DFT results

MoReS3Se (Cm), sheet, 2 layers; HSE06+D3(BJ); DOS near E_F (about ±0.2 eV): 0.353 states/eV per atom
Rh2CuAl (Fm-3m), (110)-oriented surface, 4.2 Å thin film; hybrid DFT (HSE06) (remark: doubtful); DOS near E_F (about ±0.2 eV): 0.459 states/eV per atom
Ba2Zn4Ga3Si (P-4m2), neutral vacancy on the zinc sublattice (V_Zn) (site 3 of 3), supercell size: 30 atoms; DFT-PBEsol; DOS near E_F (about ±0.4 eV): 0.482 states/eV per atom
LaTeO4F (C2/m); r2SCAN+D3(BJ)-ATM; volume per atom: 18.4 Å³ per atom
ScZrP2 (R-3m), neutral N interstitial, 52-atom cell; DFT (r2SCAN); DOS near E_F (about ±0.4 eV): 0.316 states/eV per atom
Sc2Te3 (Immm), (010)-oriented surface, 11.5 Å thin film; PET-OMAD-S+D3(BJ) (machine-learned potential); surface energy per unit area: 0.68 J m⁻²
K5AuBi2 (R-3m), neutral vacancy on the potassium sublattice (V_K) (next to 6 Bi and 8 K), supercell size: 32 atoms; DFT (LDA) (remark: doubtful); total spin moment m_s of the cell: 0.001 μB; highest spin magnetic moment among all atomic sites: 0.000 μB
FeCo5 (P-62m); DFT-PBEsol; DOS near E_F (about ±0.4 eV): 1.290 states/eV per atom; spin polarisation in the vicinity of the Fermi level: -28.10 %; highest spin magnetic moment among all atomic sites: 2.393 μB